First-principles data

formula, space group, case, functional, result
Be3ZnO3Se, "Pm, No. 6", "ε_[100] = +1.5%, uniaxial", GGA-PBE, electron effective mass 0.38 m_e
BaPb3Al2Bi2O12, "I4mm, No. 107", -, GGA-PBE, formation energy -1.52 eV/atom
BaSrHf2O6, "P4/mmm, No. 123", "+3% shear, axes [110] and [001]", r²SCAN, calculated band gap 4.10 eV
Zr4Al3C6, "P63/mmc, No. 194", "ε_[0001] = -3%, uniaxial", DFT-LDA, density of states within about 0.4 eV of the Fermi level 0.094 states/eV per atom